Calculated properties

crystal, system, functional, mean bond length from Hf to the ligand's phenolic O [Å], mean bond length from Hf to hydroxide [Å], mean bond length from Hf to water [Å], number of hydrogen bonds donated to the outer waters, number of hydrogen bonds accepted from the outer waters
aqueous [Hf(C6H5O)(OH)3(H2O)2], "octahedral, singlet, ligand bound by 1 phenolic O; ligand, in any protonation state: phenolate", B3LYP-D4/C-PCM with 12 explicit outer waters, 2.040, 2.046, 2.303, 4, 5